First-principles data

crystal  symmetry  method  theoretical E_gap [eV]
In4AlP3Sb2  Cm, no. 8  revPBE+D3(BJ)  0.00